1. Mn6SiC2F6 (space group P-31m, no. 162): DFT-LDA density of states N(E) averaged over approximately EF ± 0.4 eV 0.393 states/eV per atom, spin polarization near the Fermi level -7.26 %, largest on-site spin moment 3.595 μ_B
2. Cr6SnP (space group Pm-3, no. 200): SevenNet-l3i5 (machine-learned potential) volume per atom 12.4 A^3/atom
3. NiAs-type ScTe, [1-100], [11-20] shear strain component = +1.5%: DFT (PBEsol) theoretical bandgap energy 0.00 eV
4. UIr3B2 (space group P6/mmm), +1.5% uniaxial strain along [0001], other dimensions held: PBEsol+SOC net spin moment 0.26 μB per atom
5. SnPbSSe (space group Pm): HSE06 hybrid DFT theoretical bandgap energy 1.20 eV
6. Cd4SeSTe2 (space group Aem2): DFT (PBEsol) volume per atom 30.1 A^3/atom
7. Al2B4As3PSb2 (space group Cm, no. 8), +3% strain along the [010] axis, no transverse cell relaxation: r2SCANh+SOC theoretical Eg (direct) 0.936 eV
8. MgTe (space group F-43m): mBJ median energy of optical excitations 5.723 eV
9. Cs3RbK2P2 (space group P3m1): WC theoretical bandgap energy 0.15 eV
10. CrNi5P (space group P4/mmm, no. 123): PBEsol+DMFT largest paramagnetic-state d-shell local moment at long times 3.116 μ_B, largest instantaneous d-shell moment m_inst 3.470 μ_B
11. In3Al4P4As3 (space group R3m, no. 160), at 6 GPa: HSE06 hybrid DFT theoretical Eg (direct) 1.909 eV
12. TlRbLi2TeSe (space group Pm, no. 6): mTASK theoretical Eg (direct) 2.975 eV